Computed values

| Formula | Space group | Case | Functional | Remark | Result |
|---|---|---|---|---|---|
| gaseous Cu(dmap) | - | name: (1-dimethylamino-2-propoxo)copper | binary-encounter-Bethe (BEB) theory on G0W0 levels//ωB97X-D3(BJ) | not checked against measurements | total electron-impact ionization cross section at 8 eV 0.0810 Å²; total electron-impact ionization cross section at 10 eV 0.611 Å²; total electron-impact ionization cross section at 12 eV 1.40 Å²; total electron-impact ionization cross section at 15 eV 3.41 Å²; total electron-impact ionization cross section at 20 eV 7.88 Å²; total electron-impact ionization cross section at 30 eV 14.7 Å² |
| gas-phase addition reaction between Mo((CH3)3CN)2(N(CH3)2)2 and SiH4 that gives Mo((CH3)3CNH)((CH3)3CN)(N(CH3)2)2(SiH3) | - | - | transition-state theory with Eckart tunneling on ωB97M-V//ωB97X-D3(BJ) | not checked against measurements; may be far slower at low pressure | log10 of the rate constant in cm³ molecule⁻¹ s⁻¹ (100 °C, high-pressure limit) -38.9; log10 of the rate constant in cm³ molecule⁻¹ s⁻¹ (200 °C, high-pressure limit) -33.5; log10 of the rate constant in cm³ molecule⁻¹ s⁻¹ (300 °C, high-pressure limit) -30.0; log10 of the rate constant in cm³ molecule⁻¹ s⁻¹ (400 °C, high-pressure limit) -27.5 |
| gas-phase dissociation SeH(OSiMe3)⁺ → SeH⁺ + OSiMe3 | - | - | ωB97M-V//ωB97X-D3(BJ) | not checked against measurements | dissociation energy at 0 K 4.17 eV |
| silicon-I | - | complex formed by a substitutional Bi atom and a substitutional Sb atom, N↑ − N↓ equivalent to 0 μB at q = +2 and 1 μB at q = +1 | DFT-HSE06 | the pair isn't bound at some charges | transition level above valence band (+2/+1) 0.79 eV; transition level below conduction band (+2/+1) 0.35 eV |
| amorphous In-Ga-Zn oxide (In:Ga:Zn = 2:1:3) | - | O atom (of a hydroxyl; neighbours Zn at 2.02 Å (which has 5 O), In at 2.17 Å (6 O), Zn at 2.18 Å (5 O); H at 0.981 Å; 0.98 Å from the defect) at interstitial H (charge +1; as a hydroxyl; nearest metals Zn at 2.4 Å, Ga at 2.4 Å, In at 2.4 Å, Zn at 2.6 Å and In at 2.7 Å) | LAK with a full core hole on r²SCAN geometries | such values missed their lab check; a learned potential made the glass; includes a lasting rearrangement of the glass | shift of the onset of the O K-edge absorption (relative to the same atom without the defect) 2.32 eV; shift of the centroid of the O K-edge absorption (relative to the same atom without the defect) 1.02 eV |
| In-substituted SrHfO3 perovskite (2 In replacing Hf, 1 O vacancy, 8-f.u. cell) | - | Pm-symmetry configuration, lowest in energy of those found, stress σ = 0, pseudocubic directions with c ≥ b ≥ a | r²SCAN+rVV10 | not checked against measurements | lattice constant a 4.077 Å; lattice constant b 4.082 Å; lattice constant c 4.090 Å; volume per formula unit 68.06 Å³; mean bond angle at the anions that join octahedra 156.6 degrees; largest deviation of a cell angle from 90° 0.3 degrees |
| wurtzite aluminum nitride | - | complex formed by a Ti substitutional on Al and an Y substitutional on Al, charge +1, atom: N with 1 Ti at 1.88 Å, 2 Al at 1.89 Å and 1 Y at 2.20 Å, 1.9 Å from the defect | HSE06 ΔSCF on r²SCAN geometries | such values missed their lab check | core-level N 1s binding-energy shift (relative to the perfect crystal) 0.49 eV |
| bare Ta(110) slab | - | surface Ta atom (bonded to 10 Ta, and to Mo and Cl of the adsorbate; level with the adsorbate-free surface's top heavy atom) beside reacted MoCl5 (split into Mo (on Ta) and 5 × Cl (on Ta)), adsorption density 0.81 nm⁻² | RPBE ΔSCF on r²SCAN+rVV10 geometries | its lab check passed, but had no case like this; other products may be lower | core-level Ta 4f7/2 binding energy (from the Fermi level, calibrated to one measured line) 21.89 eV; core-level Ta 4f7/2 binding-energy shift (relative to the substrate's own line) 0.32 eV |
| fluorinated In2O3(111) surface of the bixbyite phase at a F coverage of 3.4 nm⁻² | - | ligand transfer F* + AlCl(CH3)2 → Cl* + AlF(CH3)2, which hands Cl to a top In atom (originally bonded to 3 O and 3 F), cell area 1.78 nm² | ωB97M-V//r²SCAN+rVV10 | not checked against measurements | reaction energy (from the separated reactants to the separated products) -0.64 eV; reaction energy (from the separated reactants to the adsorbed products, before desorption) -2.87 eV; desorption energy of the gaseous product 2.23 eV |
| argutite (germanium dioxide) | - | complex formed by a Ga substitutional on Ge and a Ga substitutional on Ge, lowest-energy configuration for each charge state | DD-r²SCAN | the pair may not be bound; not checked against measurements | relaxation volume (charge -2, Fermi level at the valence band top) 7.0 Å³; relaxation volume (charge -2, Fermi level at the conduction band bottom) -9.7 Å³; slope of the formation energy with tensile biaxial strain in the (001) plane (charge -2, Fermi level at the valence band top) -146 meV/%; slope of the formation energy with tensile strain under uniaxial stress along [100] (charge -2, Fermi level at the valence band top) -38 meV/% |
| magnesium oxide (MgO) | No. 225 | Zr substitutional on Mg, charge 0, spin 1, about D4h symmetry, nucleus: Zr with 6 O at 2.21 to 2.28 Å, part of the defect and with the most spin | DD-PBE0 on HSE06 geometries | - | net spin on the atom (in its Voronoi cell) 1.323 electrons |
| H-terminated Ge(110) (one H per top Ge atom) with 2.2 H per nm² replaced by Cl | - | reaction H(surface) + 1/2 Cl2(g) → Cl(surface) + 1/2 H2(g), cell area 1.36 nm² | r²SCAN+rVV10 | this method missed its lab check on metals | mean reaction energy (from zero up to this coverage) -1.69 eV |
| TiN(100) slab, initially bare, with S surface coverage of 8.4 atoms per square nanometre | - | reaction S(g) → S(surface), cell area 0.71 nm² | rev-vdW-DF2//r²SCAN+rVV10 | not checked against measurements; a rebuilt layer, which a real surface needn't reach; the slab may be too thin | mean reaction energy (from zero up to this coverage) -3.61 eV |
| Ga2O3 in the amorphous state | - | Ga atom (bonded to 5 O at 1.86 to 2.09 Å), melt-quench model no. 6, without defects | r²SCAN with semicore states | such values missed their lab check; a learned potential made the glass | quadrupole coupling C_Q of ⁷¹Ga -26.9 MHz |
| amorphous In-Ga-O with In:Ga = 2:1 | - | In atom (bonded to 6 O at 2.09 to 2.28 Å), melt-quench model no. 6, without defects | LAK on r²SCAN geometries | such values missed their lab check, which had only other elements; a learned potential made the glass | quadrupole coupling C_Q of ¹¹⁵In -95 MHz |
| interstitial-type H defect near the boundary of non-crystalline HfO2 on non-crystalline Al2O3 | - | 1.9 Å from interface 1 in a-Al2O3, bonded to 1 O for q = +1 and to 2 Al for q = -1 | DFT-HSE06 | one site in one model | net spin moment (charge state +1) 0.00 μB; length of the H atom's shortest bond, to O (charge state +1) 0.997 Å; intrinsic atomic orbital (IAO) charge of the H atom (charge state +1) 0.39 e |
| β-ZrF4(100) with one added ZrF4 unit | - | ligand transfer F* + HBr → Br* + HF, which hands Br to the added Zr atom (originally bonded to 6 F), 1.54 nm² cell | rev-vdW-DF2//r²SCAN+rVV10 | r2SCAN+rVV10 missed its lab check on barriers; a more strongly bound state lies off this path | overall barrier (largest rise from any state to a later one, desorption included) 0.71 eV |
| copper (Cu) | No. 225 | pair of substitutional vanadium (replacing copper) and interstitial oxygen atoms, supercell of 108 sites, pair distance 3.01 Å, 3 shared host neighbours, O with 6 neighbouring Cu | PBEsol on rescaled r²SCAN geometries | not checked against measurements | binding energy (positive if they attract) -0.083 eV |
| unmodified RuO2 (110) surface | - | ordered monolayer of the carboxylic acid C13H26O2 (R-COOH → RCOO* + H*, R = dodecyl, H* on a surface anion), areal density 5.1 nm⁻², 2-molecule supercell | BEEF-vdW on rev-vdW-DF2 geometries | not checked against measurements; r2SCAN+rVV10's magnetism here may be an artefact; not every molecule is bonded to the surface; protons moved, so the layer isn't quite the equation's product; without spin, though the layer may be magnetic | reaction energy per molecule (from the uncoated surface and the gas, negative if favourable) -2.23 eV |
| HfO2/SiO2 on Si(110) | - | Si dangling bond (backed by three Si, a centre of the Pb family) with added H near the interface, 0.6 Å into the Si from interface 4, the lower (110) face of Si against SiO2 | DFT-HSE06 | one site in one model; a lower structure may be missing; this method missed its lab check | binding energy (positive if bound) relative to interstitial H 6.5 Å into the Si (Fermi level at the VBM of Si) 2.02 eV; binding energy (positive if bound) relative to interstitial H 6.5 Å into the Si (Fermi level at mid-gap of Si) 2.59 eV; binding energy (positive if bound) relative to interstitial H 6.5 Å into the Si (Fermi level at the CBM of Si) 2.23 eV |
| tetragonal strontium titanate | No. 140 | Ru substitutional on Ti, N↑ − N↓ equivalent to 1 μB at q = -1 and 0 μB at q = -2 | DFT-r2SCAN | depends on the cell's size; may include a distortion of the host itself; such energies were too low in their lab check | vertical photoionization energy (electron release from charge -2) 0.88 eV; vertical emission energy if radiative (hole capture at charge -2) 1.42 eV |
| amorphous Ga-Zn-O with Ga:Zn = 5:1 | - | H on metal at interstitial H (charge -1) | LAK on r²SCAN geometries | such values missed their lab check, which had only other elements; a learned potential made the glass; some sites include a lasting rearrangement of the glass; most sites probably have a lower form | size of the quadrupole coupling C_Q of ²H (mean over 32 sites) 0.077 MHz; size of the quadrupole coupling C_Q of ²H (lowest of 32 sites) 0.040 MHz; size of the quadrupole coupling C_Q of ²H (highest of 32 sites) 0.129 MHz; scatter (1σ) of the size of the quadrupole coupling C_Q of ²H (over 32 sites) 0.019 MHz; size of the quadrupole coupling C_Q of ²H (mean over the 9 sites where it's bonded to 1 Ga) 0.079 MHz; size of the quadrupole coupling C_Q of ²H (mean over the 9 sites where it's bonded to 2 Ga) 0.084 MHz |
| x = 1.75 composition of a-SiOₓ modeled by Si40O70 | - | reaction Si-Si + H2 → Si-H + H-Si of one molecule with one Si-Si bond, 2-bond average, typical sites | r²SCAN on r²SCAN+rVV10 geometries | the same calculation in r2SCAN+rVV10 missed its lab check on reaction energies; the glass is a bond-switching model; many such bonds gave no path | reaction energy (from the free gas and the empty glass, negative if favourable) 0.37 eV |
| amorphous In-Zn-O with In:Zn = 5:1 | - | In atom (with a share of the trapped electrons; neighbours O at 2.19, 2.24, 2.40 and 2.50 Å; nearest metal Zn at 2.62 Å; 1.8 Å from the defect) at an O vacancy with one H 2.8 Å away (charge -1; as H on metal; the missing O was bonded to 2 In and 1 Zn; the metals nearest to the vacant site are In at 1.8 Å, Zn at 1.9 Å, In at 2.5 Å, Zn at 2.7 Å and In at 3.6 Å) | DFT-r2SCAN | not checked against measurements; a learned potential made the glass; it may ionize in a larger cell; metals trap two of the electrons, and in HSE06 such forms are almost never as stable as charge +1; without the cell's charged background, about 0.2 eV higher per unit of positive charge; with the core hole its sign may differ | initial-state In 1s binding-energy shift (relative to its element's mean in the defect-free film) 0.27 eV; initial-state In 1s binding-energy shift (relative to the same atom without the defect) 0.20 eV |